First-principles data

Formula & Space group & Functional & Remark & Result \\
\hline
Mn$_8$Ga$_2$Al$_7$Sn & Cmcm, No. 63 & r2SCAN meta-GGA & - & highest magnetic moment on any atom 3.14 Bohr magnetons; magnetic polarization J 0.00 T; absolute spin polarisation at the Fermi level 0.00 %; energy gain of the FM state over the most stable alternative spin configuration -25 meV per magnetic atom \\
MnHfMoO$_7$ & P$\bar{3}$, No. 147 & r2SCAN+U+rVV10 & the magnetic order is undecided & highest magnetic moment on any atom 2.63 Bohr magnetons; magnetic polarization J 0.28 T; energy gain of the FM state over the most stable alternative spin configuration 0.0 meV per magnetic atom \\
AuCrO$_2$ & R$\bar{3}$m, No. 166 & r2SCAN+U & - & highest magnetic moment on any atom 2.48 Bohr magnetons; magnetic polarization J 0.00 T; energy gain of the FM state over the most stable alternative spin configuration -4 meV per magnetic atom \\
Sc15VRu8Pt8 & F-43m & r2SCAN meta-GGA & the magnetic order is undecided & highest magnetic moment on any atom 1.83 Bohr magnetons; magnetic polarization J 0.00 T; absolute spin polarisation at the Fermi level 0.00 %; energy gain of the FM state over the most stable alternative spin configuration -2 meV per magnetic atom \\
LaMn3Ti4O12 & Im-3 & r2SCAN meta-GGA & the magnetic order is undecided & highest magnetic moment on any atom 4.09 Bohr magnetons; magnetic polarization J 0.04 T; absolute spin polarisation at the Fermi level 26 %; energy gain of the FM state over the most stable alternative spin configuration -5 meV per magnetic atom \\
Mg$_5$V$_4$O$_9$ & P$\bar{3}$1m, No. 162 & r2SCAN meta-GGA & - & highest magnetic moment on any atom 2.13 Bohr magnetons; magnetic polarization J 0.00 T; energy gain of the FM state over the most stable alternative spin configuration -367 meV per magnetic atom \\
GdCu$_{16}$Cd$_8$Sn$_7$Te$_{23}$S$_8$I & P1, No. 1 & r2SCAN+rVV10 & the magnetic order is undecided & highest magnetic moment on any atom 6.97 Bohr magnetons; magnetic polarization J 0.05 T; energy gain of the FM state over the most stable alternative spin configuration 0.0 meV per magnetic atom \\
MnTiO$_4$ & Cmmm, No. 65 & HSE06 hybrid DFT & - & highest magnetic moment on any atom 2.60 Bohr magnetons; magnetic polarization J 0.00 T; energy gain of the FM state over the most stable alternative spin configuration -6 meV per magnetic atom \\
Y$_3$Zr$_2$PbSn$_2$ & Cmcm, No. 63 & r2SCAN meta-GGA & - & highest magnetic moment on any atom 0.33 Bohr magnetons; magnetic polarization J 0.00 T; absolute spin polarisation at the Fermi level 0.00 %; energy gain of the FM state over the most stable alternative spin configuration -6 meV per magnetic atom \\
Al$_2$CrSe$_4$ & C2/m, No. 12 & r2SCAN+rVV10 & - & highest magnetic moment on any atom 3.45 Bohr magnetons; magnetic polarization J 0.00 T \\
AcO & P3m1 & r2SCAN+rVV10 & the magnetic order is undecided & highest magnetic moment on any atom 0.12 Bohr magnetons; magnetic polarization J 0.02 T; absolute spin polarisation at the Fermi level 19 % \\
Ba$_4$GeO & Cmcm, No. 63 & r2SCAN meta-GGA & the magnetic order is undecided & highest magnetic moment on any atom 0.06 Bohr magnetons; magnetic polarization J 0.08 T; absolute spin polarisation at the Fermi level 53 % \\
CoRuAs & P$\bar{6}$2m, No. 189 & r2SCAN meta-GGA & - & highest magnetic moment on any atom 1.19 Bohr magnetons; magnetic polarization J 0.52 T; absolute spin polarisation at the Fermi level 2 %; energy gain of the FM state over the most stable alternative spin configuration 26 meV per magnetic atom \\
FePd$_6$Pb$_2$ & I4/mmm, No. 139 & r2SCAN meta-GGA & the magnetic order is undecided & highest magnetic moment on any atom 3.49 Bohr magnetons; magnetic polarization J 0.30 T; absolute spin polarisation at the Fermi level 25 %; energy gain of the FM state over the most stable alternative spin configuration -2 meV per magnetic atom \\
TaS$_2$ & Ama2, No. 40 & r2SCAN+rVV10 & - & highest magnetic moment on any atom 0.33 Bohr magnetons; magnetic polarization J 0.00 T; energy gain of the FM state over the most stable alternative spin configuration -12 meV per magnetic atom \\
Co$_5$Ga$_4$Ge & P2$_1$2$_1$2$_1$, No. 19 & r2SCAN meta-GGA & - & highest magnetic moment on any atom 1.16 Bohr magnetons; magnetic polarization J 0.40 T; absolute spin polarisation at the Fermi level 52 %; energy gain of the FM state over the most stable alternative spin configuration 27 meV per magnetic atom \\